(1 0 0) Cu3Ta7O19 surface in P2_1/m, #11; r2SCAN+U; surface formation energy: 1.23 J/m²
(10-11) Ga2Al3 surface in R-3m, #166; r2SCAN meta-GGA; surface formation energy: 0.70 J/m²
(10-11) Sc2WB6 surface in P6/mmm, #191; r2SCAN meta-GGA; surface formation energy: 3.01 J/m²
(1 0 0) Ta10Ga5GeC2 surface in P1, #1; r2SCAN meta-GGA; surface formation energy: 2.01 J/m²
(1 1 -1) Ca2(O2)F2 surface in P-1, #2; r2SCAN+rVV10; surface formation energy: 0.70 J/m²
(10-12) Ca3Mg2Cu2As4 surface in P-3m1, #164; r2SCAN meta-GGA; surface formation energy: 0.78 J/m²
(3 1 0) MgAuZn2 surface in F-43m, #216; r2SCAN meta-GGA; surface formation energy: 0.80 J/m²
(0 2 1) ScGe2 surface in Cmcm, #63; r2SCAN meta-GGA; surface formation energy: 1.14 J/m²
(0 0 1) NaCa2Zn4N4F surface in P2_1/m, #11; r2SCAN meta-GGA; surface formation energy: 0.63 J/m²
(01-12) Sb2As surface in P-3m1, #164; r2SCAN+rVV10; surface formation energy: 0.38 J/m²
ZnIn2Ga2As4Te in Cm, (010) surface; r2SCAN+rVV10; surface formation energy: 0.69 J/m²
(0 0 1) CaNiCo2O6 surface in Pnma, #62; r2SCAN+rVV10; surface formation energy: 1.39 J/m²